Computed values

compound & case & theory & remark & result \\
\hline
bare RuO$_{2}$(110) surface & reaction SiMe3(NMe2) → SiMe3* + NMe2* (dissociative adsorption), A = 1.18 nm² per surface cell & r²SCAN+rVV10 & this method missed its lab check on barriers; a higher saddle may lie on the way; r2SCAN+rVV10's magnetism here may be an artefact & surface reaction barrier from the adsorbed reactant, E$_{act}$ 0.95 eV; ΔE‡ measured from the infinitely separated reactants -0.88 eV; barrier for the reverse reaction 2.43 eV; maximum uphill energy along the reaction pathway, from any state to any later one 0.95 eV \\
non-crystalline SiO$_{2}$ with 4.1 surface OH groups per square nanometer & reaction Ru(tmm)(CO)3 → Ru(tmm)(CO)2* + CO (Ru(tmm)(CO)3 = tricarbonyl(trimethylenemethane)ruthenium) at a full inhibitor layer of 2,2,6,6-tetramethyl-3,5-heptanedione (enol) (bound by Hthd + OH* → C11H19O2* + H2O; 1.4 per nm²), less one molecule per cell,, 1.45 nm² supercell, gas pressure 10 Pa & transition-state theory on HSE06-D3(BJ)//r²SCAN+rVV10 & not checked against measurements; from a constrained structure, not a true saddle; one patch of a glass that a learned potential made; the constraint may raise the top; the slab has a lower form; with estimated vibrations & log10(k/s⁻¹) from the adsorbed state at 250 °C -10.1 \\